First-principles data

| compound | space group | case | theory | remark | result |
|---|---|---|---|---|---|
| bond scission in CH3NH2* to give CH3* and NH2* on the N-terminated ε-TaN(10-11) slab | - | - | RPBE//rev-vdW-DF2 | not checked against measurements | energy of reaction with all species adsorbed separately -1.31 eV |
| near-interface Ge dangling bond with three Ge back-bonds at HfO2/Ge(001) | - | 0.7 Å into the Ge from interface 2, the lower (001) face of Ge against HfO2, total charge +1, reaction: Ge-H + H on an anion → bare Ge + H2 | HISS | one path at one site in one model; the H2 is bound to the site; not checked against measurements | E(initial) w.r.t. isolated neutral DB + gas-phase H2 + hole at E_VBM(Ge) -2.61 eV |
| (111)-oriented Si slab terminated with one H per top atom and then given 0.9 F-for-H substitutions per nm² | - | recoil ejection of F from the surface, 1.15 nm² slab at 0 K, outermost F with 1 bond to substrate Si, launched at 6.639 eV along the outward normal, single run | r²SCAN molecular dynamics | - | force on F at 6.88 fs (positive back toward the surface) 3.90 eV/Å; force on F at 15.17 fs (positive back toward the surface) 2.87 eV/Å; force on F at 24.17 fs (positive back toward the surface) 2.07 eV/Å; force on F at 36.17 fs (positive back toward the surface) 0.98 eV/Å; force on F at 51.17 fs (positive back toward the surface) 0.36 eV/Å |
| In-Ga-O in the amorphous phase (In:Ga at. ratio 1:2) | - | In atom (bonded to 6 O; 3.71 Å from the defect) at interstitial H (charge -1; as a hydroxyl; nearest metals Ga at 2.4 Å, In at 2.5 Å, In at 2.8 Å, Ga at 2.9 Å and Ga at 3.0 Å) | LAK on r²SCAN geometries | such values missed their lab check, which had only other elements; a learned potential made the glass; it may ionize in a larger cell; metals trap two of the electrons, and in HSE06 such forms are almost never as stable as charge +1 | ¹¹⁵In NQCC (C_Q) 164 MHz |
| amorphous SiN:H network in which H makes up 20% of the atoms (Si44N62H26 cell) | - | one CO molecule, single-cell bottleneck, center-to-nearest-atom distance 1.47 Å in the pristine glass, closest approach 1.99 Å between C and H | PBE0-D3(BJ) on r²SCAN+rVV10 geometries | not checked against measurements; the glass is a bond-switching model; for the intact gas, which may also react with the glass; what the saddle joins is unconfirmed | permeation activation energy EP (maximum along the most favorable pathway through the glass, measured from the free gas) 3.15 eV; migration barrier from the lowest-energy site to the highest saddle point on the most favorable path through the glass 2.99 eV |
| clean (110) surface of RuAl | - | F atom (bonded to Mo) of intact adsorbed MoF6, at a coverage of 1.00/nm² | r²SCAN ΔSCF on r²SCAN+rVV10 geometries | not checked against measurements; partly dissociated, with a bond stretched by over 18%; at best metastable, as a reacted form is lower | F 1s XPS chemical shift referenced to F bonded to Mo in the free MoF6 molecule after addition of the adsorbate-free surface's work function -5.34 eV; F 1s binding-energy shift excluding final-state relaxation, relative to F bound to Mo in gaseous MoF6 and aligned to the vacuum level by adding the adsorbate-free work function -2.65 eV; final-state effect on the F 1s core-electron binding energy shift from F bonded to Mo in gaseous MoF6, with energy scales aligned by adding the adsorbate-free surface's work function -2.69 eV |
| amorphous SiO2 with 4.1 OH per nm² | - | reaction [C2H3O2]* + Mo(PhEt)2 → [C2H3O2]Mo(PhEt)* + PhEt (Mo(PhEt)2 = bis(ethylbenzene)molybdenum) at a full inhibitor layer of acetic acid (bound by AcOH + OH* → C2H3O2* + H2O; 3.4 per nm²), less one molecule per cell,, 1.45 nm² cell | rev-vdW-DF2//r²SCAN+rVV10 | not checked against measurements; one patch of a glass that a learned potential made; the separated products may be too high; the slab has a lower form | reaction energy from the separated reactants to the separated products 1.56 eV |
| oxygen vacancy in amorphous InGaZnO4 (cooling rate 270 K/ps) | - | model 6 (168 atoms/cell) | r2SCAN meta-GGA | a learned potential made the glass; not checked against measurements; the RPA puts such levels lower in energy | Ec − E(+2/0), lowest-energy site for each charge state -0.34 eV |
| amorphous indium gallium oxide (In:Ga = 2:1 in atomic ratio) with interstitial hydrogen | - | 180-atom supercell, sample 8, EF at the CBM, referenced to ½H2 | HSE06 hybrid DFT | a learned potential made the glass; the activation energy is too high, to judge by measurements | E_form,min + E_mig (long-range), charge +1 0.14 eV |
| adsorbed SiCl + adsorbed H → adsorbed HCl + adsorbed Si over Rh(211) | - | - | harmonic transition-state theory on r²SCAN+rVV10//rev-vdW-DF2 | the same calculation in rev-vdW-DF2 missed its lab check on barriers; the energy of spin polarization is rev-vdW-DF2's; may be too high, as its change with spin is borrowed; the path may rise further; only an estimate, as no saddle converged; the slab's lower magnetic state isn't used; a reactant or product has no intact minimum | log10 k_fwd (s⁻¹ per site, unit coverages) at 200 °C -20.9; log10 k_fwd (s⁻¹ per site, unit coverages) at 300 °C -14.8; log10 k_fwd (s⁻¹ per site, unit coverages) at 400 °C -10.4 |
| fluorinated rutile SnO2(110) slab with 9.3 surface F per nm² | - | reaction SnH2* + 2 F* → Sn vacancy + SnH2F2(g) at a top Sn atom (originally bonded to 5 O and 1 F), 1.29 nm² supercell | r²SCAN+rVV10 | not checked against measurements; a state may be metastable; sensitive to the slab's thickness | E_des of the etch product 3.45 eV |
| bare Ru(0001) surface | - | F atom (bonded to 3 Ru of the surface; one of 2 alike) of the adsorbed product of the step WF5* → WF4* + F* (earlier: WF6 dissociates at its bond to F), at a coverage of 0.99/nm² | RPBE ΔSCF on r²SCAN+rVV10 geometries | not checked against measurements; the product may have lower forms | F 1s XPS chemical shift referenced to F bonded to W in the free WF6 molecule after addition of the adsorbate-free surface's work function -5.11 eV |
| fluorinated (-111)-oriented slab of monoclinic ZrO2 with 18.0 × 10¹⁴ fluorine atoms per cm² | - | ligand transfer F* + HI → I* + HF, which hands I to a top Zr atom (originally bonded to 5 F and 3 O), 1.33 nm² supercell | RPBE//r²SCAN+rVV10 | r2SCAN+rVV10 missed its lab check on barriers; a lower path may exist; the starting site has a lower form; the surface is metastable, as it has a lower form | E(TS) − E(adsorbed state) 1.31 eV; transition-state energy relative to the separated reactants 1.58 eV; reverse activation barrier relative to the adsorbed products 0.28 eV; effective activation energy Ea,eff (largest uphill climb from any state to a later one, desorption included) 1.58 eV |
| dimerized Ge(100)-(2×1) with one terminal Ge-Br bond per dimer atom | - | etch step (*Ge)GeBr3 → *GeBr + GeBr2(g) (GeBr2 leaving; once the site has reacted with 2 Br2), cell area 1.28 nm² | r²SCAN+rVV10 | includes the strain of a crowded layer; so low a frequency is only rough | lower limit for the imaginary reaction-coordinate frequency of the activated complex 38 cm^-1 |
| W (tungsten) | Im-3m | under uniaxial tension along [211], all other stress components relaxed | r2SCAN meta-GGA | - | true stress in tension at 1% strain 4.09 GPa; true stress in tension at 2.5% strain 9.51 GPa; true stress in tension at 5% strain 17.0 GPa; true stress in tension at 7.5% strain 23.0 GPa; true stress in tension at 10% strain 26.9 GPa; true stress in tension at 12.5% strain 29.8 GPa |
| gaseous AsFBr | - | name: bromofluoroarsenic | PBE0-D3(BJ)//ωB97X-D3(BJ) | not checked against measurements; a ground state's spin is unsure | adiabatic electron affinity 1.46 eV; negative-ion vertical detachment energy 1.62 eV |